Calculated properties

We ran GGA-PBEsol on In2CdSiO6 [R3] (+4.5% [0001] uniaxial strain, lateral dimensions fixed) and found that its effective mass of electrons is 0.17 m_0. When Pb2Mg2S3Se [Cmm2] is calculated with HSE, the effective mass of electrons is 0.46 m_0. We ran r2SCAN+D3(BJ) on C2N2Se3 [Pnma] (P = 2 GPa) and found that its effective mass of electrons is 0.63 m_0. When 1T-hafnium diselenide (+4.5% [1-100] uniaxial strain, lateral dimensions fixed) is calculated with HSE06+D3, the effective mass of electrons is 0.48 m_0. When HgYCsSe3 [Cmcm] (+1.5% [010] uniaxial strain, lateral dimensions fixed) is calculated with r²SCAN, the effective mass of electrons is 0.27 m_0. We ran revTPSS on Be3Cd2Te5 [I-4m2] (remark: doubtful) and found that its effective mass of electrons is 0.23 m_0. We ran r²SCAN on PtSnS3Se [Pm] and found that its effective mass of electrons is 0.55 m_0. When C6H12N2O8 [P-1] is calculated with r2SCAN+D3(BJ) (remark: doubtful), the effective mass of electrons is 5.78 m_0. When RuSbP [Pmn21] is calculated with mTASK, the effective mass of electrons is 0.67 m_0. When cesium silver bismuth bromide double perovskite is calculated with SCAN, the effective mass of electrons is 0.29 m_0. We ran r²SCAN on sodium bismuth titanate [R3] (ε_biax = -2.4% in the (0001) plane) and found that its effective mass of electrons is 1.43 m_0. We ran GGA-PBEsol on Zn2BeSe2Te [P3m1] and found that its effective mass of electrons is 0.12 m_0. We ran SG4 on strontium hexafluoroaurate [P-4m2] and found that its effective mass of electrons is 1.80 m_0. We ran GGA-PBEsol on Mg2HgCdSe4 [P3m1] and found that its effective mass of electrons is 0.08 m_0. We ran r²SCAN on Ba2KO6I [R-3] (-0.8% uniaxial deformation along [11-20]) and found that its effective mass of electrons is 0.62 m_0. We ran r²SCAN on Li2CN2 [I4/mmm] (-1% biaxial strain in the (001) plane) and found that its effective mass of electrons is 0.72 m_0.